PBEsol run on Eu4Sn3S2Te5 in Cm finished: average of the 6 shortest interatomic distances from the Eu site = 3.101 Å
HSE06 run on BaAg2 in P6/mmm finished: enthalpy of formation = -0.28 eV per atom
SevenNet-0 (machine-learned potential) run on HfZr2C2 in Immm finished: enthalpy of formation = -0.74 eV per atom
MS0 run on BAsH5Br in No. 36 finished: onset energy of strong light absorption (abs. coeff. 10/μm) = 5.625 eV, reflectance at 589 nm = 7.268 %, n(589 nm) = 1.738, absorption index k at 589 nm = 0.000, n(193 nm) = 2.194, absorption index k at 193 nm = 0.470
r²SCAN+rVV10 run on PtSe2O6F2 in No. 147, on the lattice of PtS2O6F2 finished: DOS near EF (about ±0.4 eV) = 0.371 states/eV per atom
HISS run on Al3GaN3Sb in No. 8 finished: DOS near EF (about ±0.2 eV) = 0.160 states/eV per atom
r2SCAN run on RbNa2Cu3P2 in R-3m finished: bulk modulus B = 35 GPa
mBEEF run on NbZrGe in No. 129 finished: DOS near EF (about ±0.2 eV) = 0.411 states/eV per atom